Mn$_{3}$Nb$_{3}$GeSiB (space group P$\bar{6}$)
functional: DFT-r2SCAN
crystal density: 7.45 g/cm^3
energy relative to competing phases: 51 meV atom⁻¹
cohesive energy per atom: 5.34 eV/atom
density of states at the Fermi level: 0.55 per eV per atom

tetragonal dichromium boride
functional: DFT-r2SCAN
crystal density: 6.88 g/cm^3
energy relative to competing phases: 66 meV atom⁻¹
cohesive energy per atom: 4.61 eV/atom
density of states at the Fermi level: 0.71 per eV per atom
experiment: density 6.53 g/cm³ (tetragonal)

Bi$_{2}$TaTi (space group Cmce)
functional: r2SCAN+rVV10
crystal density: 10.76 g/cm^3
energy relative to competing phases: 59 meV atom⁻¹
cohesive energy per atom: 4.68 eV/atom
density of states at the Fermi level: 0.52 per eV per atom

MnCu$_{3}$O$_{4}$ (space group P$\bar{4}$3m)
functional: r2SCAN+U
crystal density: 5.55 g/cm^3
energy relative to competing phases: 264 meV atom⁻¹
density of states at the Fermi level: 0.48 per eV per atom

VCuO$_{2}$ (space group C2/m)
functional: r2SCAN+U
crystal density: 5.36 g/cm^3
energy relative to competing phases: 36 meV atom⁻¹

TiSc$_{2}$N$_{3}$ (space group I4/mmm)
functional: DFT-r2SCAN
crystal density: 4.67 g/cm^3
energy relative to competing phases: 22 meV atom⁻¹
cohesive energy per atom: 6.60 eV/atom
density of states at the Fermi level: 0.23 per eV per atom

HgIn$_{2}$S$_{4}$ (mercury thioindate) (space group Fd$\bar{3}$m)
functional: r2SCAN+rVV10
crystal density: 5.74 g/cm^3
energy relative to competing phases: -32 meV atom⁻¹
cohesive energy per atom: 3.26 eV/atom
experiment: density 5.815 g/cm³ (spinel, X-ray density)

PtGeO$_{3}$ (space group R$\bar{3}$m)
functional: DFT-r2SCAN
crystal density: 8.69 g/cm^3
energy relative to competing phases: 380 meV atom⁻¹
cohesive energy per atom: 4.53 eV/atom
density of states at the Fermi level: 0.25 per eV per atom

OsSb$_{2}$O$_{7}$ (space group Cc)
functional: r2SCAN+rVV10
crystal density: 7.83 g/cm^3
energy relative to competing phases: 86 meV atom⁻¹
cohesive energy per atom: 4.71 eV/atom
density of states at the Fermi level: 0.23 per eV per atom

CdFeInO4 (space group Imma)
functional: r2SCAN+U
crystal density: 6.39 g/cm^3
energy relative to competing phases: 25 meV atom⁻¹

HfAl$_{2}$Se$_{5}$ (space group C2/m), no spin
functional: r2SCAN+rVV10
crystal density: 5.04 g/cm^3
cohesive energy per atom: 4.63 eV/atom

CuAuO(SeO3) (space group P21/c)
functional: r2SCAN+rVV10
crystal density: 6.85 g/cm^3
energy relative to competing phases: 64 meV atom⁻¹
cohesive energy per atom: 3.72 eV/atom

Nb$_{2}$ZrO$_{5}$ (space group I$\bar{4}$m2)
functional: DFT-r2SCAN
crystal density: 5.70 g/cm^3
energy relative to competing phases: 77 meV atom⁻¹
cohesive energy per atom: 7.04 eV/atom
density of states at the Fermi level: 0.16 per eV per atom

omega-zirconium (space group P6/mmm), no spin
functional: DFT-r2SCAN
crystal density: 6.55 g/cm^3
cohesive energy per atom: 5.69 eV/atom
density of states at the Fermi level: 0.854 per eV per atom
experiment: Zr (hcp, P63/mmc): cohesive energy 146 kcal/mol (heat of sublimation); Zr (ω, P6/mmm): density 6.59 g/cm³

MnTe2 (space group Fd-3m)
functional: DFT-r2SCAN
crystal density: 6.14 g/cm^3
energy relative to competing phases: 12 meV atom⁻¹
density of states at the Fermi level: 0.38 per eV per atom
experiment: MnTe2 (Pa-3): density 6.15 g/cm³ (from lattice constant)

Cu$_{3}$Ag$_{2}$O$_{6}$ (space group P$\bar{1}$)
functional: DFT-r2SCAN
crystal density: 6.18 g/cm^3
energy relative to competing phases: 52 meV atom⁻¹
cohesive energy per atom: 3.60 eV/atom
density of states at the Fermi level: 0.38 per eV per atom

Nb$_{2}$ScZnN$_{5}$ (space group Cm)
functional: DFT-r2SCAN
crystal density: 5.59 g/cm^3
energy relative to competing phases: 106 meV atom⁻¹
cohesive energy per atom: 5.80 eV/atom

Ru$_{2}$Cu$_{2}$O$_{5}$ (space group P2$_{1}$)
functional: DFT-r2SCAN
crystal density: 6.96 g/cm^3
energy relative to competing phases: 57 meV atom⁻¹
cohesive energy per atom: 4.75 eV/atom
density of states at the Fermi level: 0.34 per eV per atom

NaRh2NbO6 (space group R-3), no spin
functional: DFT-r2SCAN
crystal density: 5.98 g/cm^3
cohesive energy per atom: 5.34 eV/atom

CaAgCuCl4 (space group Imma)
functional: DFT-r2SCAN
crystal density: 3.60 g/cm^3
energy relative to competing phases: 37 meV atom⁻¹
cohesive energy per atom: 3.50 eV/atom

α-phosphorus(V) nitride (space group C2/c)
functional: DFT-r2SCAN
crystal density: 2.74 g/cm^3
energy relative to competing phases: -158 meV atom⁻¹
cohesive energy per atom: 4.68 eV/atom
experiment: P3N5 (phase not stated): density 2.77 g/cm³ (crystal or theoretical maximum density)

Al$_{2}$LiO$_{3}$F (space group R$\bar{3}$m)
functional: DFT-r2SCAN
crystal density: 3.30 g/cm^3
cohesive energy per atom: 5.74 eV/atom

KSr9Ti6V4N20 (space group P1)
functional: DFT-r2SCAN
crystal density: 4.66 g/cm^3
energy relative to competing phases: 43 meV atom⁻¹
cohesive energy per atom: 5.43 eV/atom

half-Heusler titanium nickel stannide
functional: DFT-r2SCAN
crystal density: 7.27 g/cm^3
energy relative to competing phases: -144 meV atom⁻¹
cohesive energy per atom: 4.78 eV/atom
experiment: density 7.14 g/cm³ (AgAsMg type, powder, X-ray density)